Relaxed structures from a DFT study of a free-standing 0.86 nm thick (010) film of PdSi (Pnma); 5 atomic layers

They can include metastable forms, forms that only their symmetry keeps from distorting, and reference structures, such as a clean host or a free molecule. Many lattices were held, and may come from another functional.

A film (10 Pd and 10 Si atoms), relaxed in PBEsol:
20
Lattice="5.5894 0 0 0 6.1375 0 0 0 21.9" pbc="T T F"
Si 3.787 0.319 7.669
Si 0.992 2.75 7.669
Pd 2.846 4.24 7.748
Pd 0.051 4.966 7.748
Si 4.574 3.488 9.229
Si 1.779 5.718 9.229
Pd 5.56 1.193 9.274
Pd 2.765 1.876 9.274
Si 3.778 0.419 10.95
Si 0.983 2.65 10.95
Pd 2.814 4.247 10.95
Pd 0.02 4.959 10.95
Pd 5.56 1.193 12.626
Pd 2.765 1.876 12.626
Si 4.574 3.488 12.671
Si 1.779 5.718 12.671
Si 3.787 0.319 14.231
Si 0.992 2.75 14.231
Pd 2.846 4.24 14.152
Pd 0.051 4.966 14.152

A film (10 Pd and 10 Si atoms), relaxed in r2SCAN:
20
Lattice="5.5894 0 0 0 6.1375 0 0 0 21.9" pbc="T T F"
Si 3.776 0.325 7.631
Si 0.981 2.744 7.631
Pd 2.844 4.231 7.703
Pd 0.049 4.975 7.703
Si 4.585 3.491 9.195
Si 1.791 5.715 9.195
Pd 5.57 1.196 9.265
Pd 2.775 1.873 9.265
Si 3.772 0.416 10.95
Si 0.978 2.652 10.95
Pd 2.804 4.262 10.95
Pd 0.01 4.944 10.95
Pd 5.57 1.196 12.635
Pd 2.775 1.873 12.635
Si 4.585 3.491 12.705
Si 1.791 5.715 12.705
Pd 2.844 4.231 14.197
Pd 0.049 4.975 14.197
Si 3.776 0.325 14.269
Si 0.981 2.744 14.269
